Calculated properties

RbCl2 (space group C2/m) by HSE06 → theoretical smallest direct gap 4.157 eV
AlInGaBAs4 (space group Pm), at 6 GPa by HSE06 → theoretical smallest direct gap 1.050 eV